* monoclinic NbCr2Mn3Ru6 (C2/m): BEEF-vdW (remark: doubtful: it includes the strain energy of another functional's geometry) enthalpy of mixing ΔH_mix from the P4/mmm end members NbMnRu2 and CrMnRu2 6.800 meV per atom